formula  symmetry  case  theory  remark  result
ALD surface step Mo(CH₂CHCH₂)₄* + O* → Mo(CH₂CHCH₂)₃(CH₂CHCH)* + OH* on Mo(110) with 9.1 nm⁻² of preadsorbed O  -  supercell area of 1.75 nm²  harmonic transition-state theory on RPBE//rev-vdW-DF2  may be too fast, as any rise to the separated fragments isn't counted  200 °C forward rate constant per site at unit coverages, log10(k/s⁻¹) -5.7; 300 °C forward rate constant per site at unit coverages, log10(k/s⁻¹) -2.4; 400 °C forward rate constant per site at unit coverages, log10(k/s⁻¹) 0.0
substitutional Al on Si sites at the (101) twin boundary in C54 TiSi₂  -  solute density 1.24 per nm², axis labels chosen so that a < b < c  r2SCAN  not checked against measurements  segregation energy at the most favourable site relative to the corresponding bulk TiSi₂ site, negative if bound -0.29 eV
tantalum aluminum carbide (Ta₂AlC)  P6₃/mmc, no. 194  diffusion of interstitial nitrogen, along the fastest axis, parallel to the (001) plane, NH₃ and H₂ partial pressures of 1 bar each, dilute-solution approximation, compound formation neglected  RPBE + harmonic transition-state theory on rescaled r²SCAN geometries and vibrations  not checked against measurements; one saddle of the network is mostly a move of host atoms, with an assumed prefactor; beyond the dilute limit, so only a formal value  log10 permeability in atoms/(m·s) at 100 °C -4.6; log10 permeability in atoms/(m·s) at 400 °C 7.9; log10 permeability in atoms/(m·s) at 800 °C 13.9
a-Si₃N₄ with 4.3 NH₂/nm² and 4.3 NH/nm²  -  etch step (*N)3Si(NH2) + HF(g) + NH3(g) → (*N)3SiF + NH3(g) + NH3(g) (HF replacing NH2, with NH3 as the proton's relay), at the silicon atom originally bound to nitrogen at 1.73, 1.73, 1.79 and 1.79 Å, with the 1.73 Å bond being cleaved, 1.16 nm² slab model  RPBE//r²SCAN+rVV10  r2SCAN+rVV10 missed its lab check on barriers; its edge-sharing tetrahedra may be unusually reactive; one patch of a glass that a learned potential made; one site of one small amorphous model; the surface is metastable, as it has a lower form  ETS (relative to separated reactants) 0.37 eV; backward barrier from the surface-bound products 1.58 eV
step Al(CH3CH(CH2)CH3)2(EtCp)* ⟶ Al(CH3CH(CH2)CH3)2* + (EtCp)* over Al-terminated Ni2Al3(10-11)  -  -  rev-vdW-DF2  this method missed its lab check; an adsorbate's ring lies on the surface, and has nearly left its metal  activation barrier relative to the adsorbed reactant 0.14 eV
O interstitial near the amorphous HfO₂/amorphous Al₂O₃ interface  -  distance to interface 1 = 1.5 Å, in a-Al₂O₃, CN(O) = 2 at q = +2, CN(Al) = 2 and CN(Hf) = 1 at q = -2  HSE06  one site in one model; shallow levels aren't counted  equilibrium charge state for EF = E_VBM of a-HfO₂ 2 e; stable charge state with the Fermi level at the conduction band minimum of a-HfO₂ -2 e
bare Al(111)  -  C atom (bonded to H, 2 C and Hf; one of 5 alike) of intact adsorbed HfCp(NMe2)3, coverage 0.91 per nm²  r²SCAN ΔSCF on r²SCAN+rVV10 geometries  not checked against measurements  initial-state part of the C 1s shift (relative to C bonded to H, 2 C and Hf in gaseous HfCp(NMe2)3, after adding the adsorbate-free surface's work function) 1.48 eV
bare Ru(0001)  -  loss peak (mostly the symmetric C-H stretch of CH2 bonded to C and three Ru) in the infrared difference spectrum (after less before, reacting groups only, field normal to the surface, 20 cm-1 line width) of the step ZnEt* → Zn* + Et* (earlier: ZnEt2 dissociates at its bond to Et), 1.0 nm² cell  r²SCAN+rVV10  such values missed their lab check in r2SCAN+rVV10; the product may have lower forms  ν̃_harm 2369 cm-1
Al₈As₇Sb  F-43m, no. 216  Cᵢ defect, ordered alloy, elemental reference states for all atomic chemical potentials  rev-vdW-DF2 with HSE06 band edges  a lower state may be missing; not checked against measurements  defect formation energy at mid-gap 4.01 eV; stable charge state q at midgap EF 0.00 e
Nb₃Al intermetallic  Pm-3n, no. 223  -  PBEsol + non-self-consistent spin-orbit coupling on rescaled r²SCAN geometries  not checked against measurements  bulk Sharvin conductance per unit area in the [010] direction at 300 K 0.904 ×10¹⁵ S/m²
hydrogenated amorphous silicon carbide (SiC:H) with 42% H (modelled as Si40C44H60)  -  reaction Si-CH3 + H2S → Si-SH + CH4 of one molecule with one Si-CH3 bond, at one 1.86 Å bond picked as typical, with the attacked Si bonded to 4 C, and the leaving C to 3 H and 1 Si at angles of 107°, 113° and 114° to the bond  r²SCAN+rVV10  the glass is a bond-switching model; the highest of 2 saddles  ZPE correction to the TS energy (relative to the gas-phase molecule and the empty glass) 0.10 eV
tantalum carbide (Ta₂C)  P-3m1, no. 164  Ca(Ta) defect, Δμi ≤ 0 and vacancy E_f ≥ 0 as the only bounds on the rich limits, no limits from other compounds  RPBE on r²SCAN geometries  not checked against measurements  dissolution energy of Ca from bulk Ca (Ta-rich) 3.56 eV; dissolution energy of Ca from bulk Ca (C-rich) 2.57 eV
monoclinic HfO2  P21/c  Lu on Hf's site next to interstitial Li, charge 0  r2SCAN  -  net atomic charge from Bader analysis for one O atom 5.6 Å from the center of the defect -1.35 e
fully passivated Si(100)-2×1 with one NH₂ on each dimer atom along one side of the row and one H on each along the other  -  band of the rock of CH3 bonded to C (mixed with the rock of CH2 bonded to C and N; the lower in wavenumber of 2 such; 2 modes per cell) at the reacting site after the step N-H* + Hf(NEtMe)4 → N-Hf(NEtMe)3* + HNEtMe, 1.2 nm² surface cell  rev-vdW-DF2  the product may have lower forms  intensity-weighted mean harmonic frequency 768 cm-1
RhSi  Pnma  S trapped at a vacancy of Rh, S next to 4 Si and 1 Rh, including the vacancy's formation, S taken from S2 gas, removed Rh referred to the pure element  RPBE on rescaled r²SCAN geometries  not checked against measurements  solution energy E_sol excluding zero-point energy 2.63 eV; energy of dissolution (r2SCAN ZPVE included) 2.66 eV
bixbyite In₂O₃  Ia-3, no. 206  Au(In) defect, indium site having 6 oxygen neighbours, mean distance 2.18 Å, excess of spin-up over spin-down worth 0 μB at charge +2 and 1 μB at charge +1  DD-r²SCAN  one charge is never the lowest (negative U); the carrier changes its orbital on the way; the host also self-traps holes; such barriers missed their lab check, and real ones can be far lower  classical barrier for hole capture at charge state +1 (configuration-coordinate diagram) 0.04 eV; Marcus activation energy for hole capture by the defect in charge state +1 0.03 eV